Calculated properties

Formula	Symmetry	Method	Computed band gap [eV]
BaPbF<sub>6</sub> (barium lead fluoride)	R-3, no. 148	r²SCAN	4.04